DFT results

According to r2SCAN meta-GGA, Cu15Nb2V3Se20 (space group P-42m) has a number of electrons in occupied 3d states per Cu atom of 9.7, a copper 3d band centre (filled states only, valence band top at zero) of -2.44 eV, a number of electrons in occupied 4d states per Nb atom of 4.2, a niobium 4d band centre (filled states only, valence band top at zero) of -3.30 eV, a number of electrons in occupied 3d states per V atom of 3.9 and a vanadium 3d band centre (filled states only, valence band top at zero) of -2.51 eV. According to r2SCAN meta-GGA, NaRu(PO4)2 (space group R-3) has a number of electrons in occupied 4d states per Ru atom of 5.6, a ruthenium 4d band centre (filled states only, valence band top at zero) of -4.36 eV, a number of electrons in occupied 3p states per P atom of 1.1, a phosphorus 3p band centre (filled states only, valence band top at zero) of -5.33 eV, a number of electrons in occupied 2p states per O atom of 4.9 and an oxygen 2p band centre (filled states only, valence band top at zero) of -3.30 eV. At the r²SCAN+U level, rhombohedral ZnMn2GeO6 (space group #146) shows a number of electrons in occupied 4p states per Ge atom of 0.9, a germanium 4p band centre (filled states only, valence band top at zero) of -5.99 eV, a number of electrons in occupied 2p states per O atom of 5.1 and an oxygen 2p band centre (filled states only, valence band top at zero) of -4.18 eV. According to r2SCAN meta-GGA, trigonal Cs3Tm(PO4)2 (space group #164) has a number of electrons in occupied 2p states per O atom of 5.1 and an oxygen 2p band centre (filled states only, valence band top at zero) of -2.28 eV.